1. 3C-silicon carbide: DFT-r2SCAN (remark: doubtful: it includes the strain energy of another functional's geometry) ΔE relative to P63mc 0.19 meV atom⁻¹
2. sphalerite (zinc sulfide): DFT-PBEsol ΔE relative to P63mc -0.60 meV atom⁻¹
3. WC-type molybdenum mononitride (space group P-6m2): PET-OMAD-S (machine-learned potential) (remark: doubtful: it includes the strain energy of another functional's geometry) ΔE relative to P63mc 96.63 meV atom⁻¹
4. WN (space group P63mc), started as wurtzite: DFT-PBE (remark: doubtful: it includes the strain energy of another functional's geometry) ΔE relative to P63mc 118.6 meV atom⁻¹